DFT results

At the r2SCAN + a Boltzmann size-effect model level, Ge2 Ni3 Sr1 [P63/mmc] (monocrystalline with (11-20) top facet, current flow in the plane of that facet and normal to [1-100], zero surface specularity) (remark: not checked against measurements; its bulk resistivity comes from a calculation that missed its lab check) shows a square-wire resistivity at 295 K and 5 nm linewidth of 627 μΩ·cm, a square-wire resistivity at 295 K and 10 nm linewidth of 406 μΩ·cm and a square-wire resistivity at 295 K and 20 nm linewidth of 294 μΩ·cm.